DFT results

Zn_4/(2×1)-O/W(110) (θ_O = 0.5 ML, O at 3-fold hollow sites), not reacted with the substrate by r²SCAN+rVV10 (remark: this method missed its lab check; a larger cell may hold a lower, longer shape; the flat form isn't level) → energy change on going from the flat-lying to the heaped or upright form 0.28 eV
a-GaZnO (Ga:Zn = 1:2), O atom (bonded to 1 Ga and 3 Zn; 2.84 Å from the defect) at an O vacancy with one H 2.4 Å away (charge -1; as H on metal; the missing O was bonded to 1 Ga and 3 Zn; the metals nearest to the vacant site are Zn at 1.6 Å, Ga at 1.8 Å, Zn at 2.0 Å, Zn at 2.5 Å and Zn at 3.5 Å) by HSE06 on r²SCAN geometries (remark: such values missed their lab check; a learned potential made the glass; metals trap two of the electrons, and in HSE06 such forms are almost never as stable as charge +1) → NQCC C_Q for ¹⁷O 3.43 MHz
ordered Hf0.5Zr0.5O2 (Pc, monoclinic), complex of substitutional W on the Hf site and an O interstitial, polar orthorhombic phase, Hf and Zr in alternate (001) planes, charge -1, spin 1/2, about C1 symmetry, nucleus: Hf with 7 O at 2.02 to 2.35 Å, 3.66 Å from the atom with the most spin by DFT-HSE06 → spin-up minus spin-down electron count in the atom's Voronoi cell 0.005 electrons, d-projected spin magnetization within the atom's PAW sphere 0.005 electrons
the reaction CH2OH* → CH2* + OH* on Ir(100) by rev-vdW-DF2 (remark: this method missed its lab check) → activation energy from the adsorbed reactant 0.64 eV
the reaction Ni(iPr-amd)2* → Ni(iPr-amd)* + iPr-amd* on Ni/Si-terminated NiSi(111) precovered with 2.6 Si per nm², 1.54 nm² cell, iPr-amd: N,N'-diisopropylacetamidinate by RPBE//rev-vdW-DF2 (remark: the path may rise further; only an estimate, as no saddle converged) → transition-state energy relative to the gas-phase reactant 1.33 eV
amorphous In-Ga-Zn oxide (In:Ga:Zn = 2:3:1), Ga atom (bonded to 4 O; to 5 O without the defect; 2.30 Å from the defect) at an O vacancy holding two H (charge +2; as one H on metal and a hydroxyl; the missing O was bonded to 1 In, 2 Ga and 1 Zn; nearest metals Ga at 1.8 Å, Ga at 2.3 Å, In at 2.4 Å, Zn at 2.8 Å and Ga at 3.4 Å) by DFT-r2SCAN (remark: not checked against measurements; a learned potential made the glass; without the cell's charged background, about 0.2 eV higher per unit of positive charge; with the core hole its sign may differ) → initial-state Ga 1s core-level shift (CLS) from the mean Ga binding energy in the defect-free film 0.62 eV, change in the atom's initial-state Ga 1s binding energy on introducing the defect 0.38 eV
RuOF4 adsorbed on Ru(0001) precovered with 15.7 Zn per nm², 1.02 nm² cell by rev-vdW-DF2 (remark: this method missed its lab check on clean surfaces; an adsorbed state may be short-lived) → adsorption energy (negative values indicate binding) -2.80 eV
InGaZnO4 in the amorphous state, O atom (bonded to 2 In, 1 Ga and 1 Zn; 3.43 Å from the defect) at an O vacancy with one H 4.0 Å away (charge -1; as H on metal; the missing O was bonded to 1 In, 1 Ga and 1 Zn; the metals nearest to the vacant site are Ga at 1.4 Å, In at 1.7 Å, Zn at 2.2 Å, Zn at 3.3 Å and In at 3.5 Å) by DFT-r2SCAN (remark: such values missed their lab check; a learned potential made the glass; metals trap two of the electrons, and in HSE06 such forms are almost never as stable as charge +1) → NQCC C_Q for ¹⁷O 3.68 MHz, ηQ 0.33
diamond-cubic Ge (Fd-3m), Ga on Ge's site next to P on Ge's site, at the measured lattice, charge 0, atom: Ge with 1 P at 2.40 Å and 3 Ge at 2.46 to 2.47 Å, 2.4 Å from the defect by PBEsol ΔSCF on r²SCAN geometries (remark: such values missed their lab check; one k-point can split like atoms by about 0.3 eV) → Ge 2p core-level binding energy shift from the defect-free crystal 0.33 eV
Si vacancy near the interface of pseudomorphic Si on Si0.75Ge0.25(001), Δz = 7.4 Å into Si from interface 1, site with coordination 4 (all Si) by HISS (remark: one site in one model; shallow levels aren't counted) → thermodynamically stable charge state for EF at the Si0.75Ge0.25 valence band maximum 1 e, stable defect charge state at EF = EC of Si0.75Ge0.25 -2 e
the second transition state in the aqueous cleavage of the Si-O bond of Si(OSiH3)F2-OSiH3 (a cluster model of SiO2) by OH⁻, no further explicit waters, etchant at 1 mol/L, associative path; at this point: Si-O breaks and H transfer by ωB97M-V/SMD//B3LYP-D4 → Si-O Wiberg bond order (bond to the leaving group) 0.11, intrinsic atomic orbital partial charge on the central silicon atom 2.03 e, partial charge on the leaving oxygen from intrinsic atomic orbital analysis -1.11 e
O-covered Mo(110) (0.50 ML, threefold sites, 2×1), surface O atom (bonded to 3 Mo, and to Mo of the adsorbate; 0.1 Å above the adsorbate-free surface's top heavy atom) beside intact adsorbed MoOCl4, areal coverage of 0.89 per square nanometer by r²SCAN ΔSCF on r²SCAN+rVV10 geometries (remark: its lab check passed, but had no case like this; partly dissociated, with a bond stretched by over 18%; at best metastable, as a reacted form is lower) → O 1s core-level binding energy (CLBE, Fermi-level reference, aligned to one measured peak) 530.42 eV